1. uncovered GaN(10-10), band of the rock of CH3 bonded to N (mixed with the antisymmetric N-C stretch of CH3 bonded to N; the 2nd highest in wavenumber of 3 such; 10 modes per cell) at the reacting site after the step Hf(NMe2)4 → Hf(NMe2)3* + NMe2*, supercell cross-section 1.0 nm²: r²SCAN+rVV10 (remark: not checked against measurements; the product may have lower forms) integrated IR absorption intensity per cell, polarised along the surface normal 14 km/mol
2. CaTiO3–CaZrO3 perovskite superlattice with (110) orientation, 1/1 cation-layer repeat, stress σ = 0, SG P21/c, axes apc ≤ bpc: PBEsol on r²SCAN+rVV10 geometries (remark: not checked against measurements) average calcium Born charge along a 2.47 e, average Z*bb(Ca) 2.41 e, mean cc component of the Born effective charge tensor of Ca 2.43 e, average zirconium Born charge along a 6.14 e, average Z*bb(Zr) 6.26 e, mean cc component of the Born effective charge tensor of Zr 5.79 e